DFT results

* Sc2SnZn2 in P4/mbm, no. 127, V(Sc)×, 30-site supercell: mBEEF density of electronic states g(E) within roughly 0.4 eV on either side of the Fermi level 0.570 states/eV per atom
* Ge6Mn6Zr in P6/mmm, no. 191, Ga(Ge) (site 2 of 3), 5.56% Ga doping: AM05 density of electronic states g(E) within roughly 0.4 eV on either side of the Fermi level 0.618 states/eV per atom, spin polarization near E_F 12.38 %, net spin magnetic moment per cell 34.01 μ_B, highest spin magnetic moment among all atomic sites 1.964 μ_B